Q: What does LAK ΔSCF on r²SCAN geometries give for a Ga atom (neighbours O at 1.85, 1.89, 1.93, 1.97 and 2.00 Å; nearest metal Ga at 2.91 Å) in amorphous In-Ga-O with In:Ga = 1:5 (sample 8, generated by quenching, no defect introduced) (remark: not checked against measurements; a learned potential made the glass)?
A: The Ga 2p chemical shift in binding energy, referenced to the average of all Ga sites in the defect-free film is -0.01 eV.